Simulation summary

Calculations on ZrTaCo<sub>2</sub>Ni<sub>2</sub> (space group Imm2) with BEEF-vdW yield an enthalpy of mixing ΔH<sub>mix</sub> from the F-43m end members ZrTaCo<sub>4</sub> and ZrTaNi<sub>4</sub> of -1.798 meV/atom.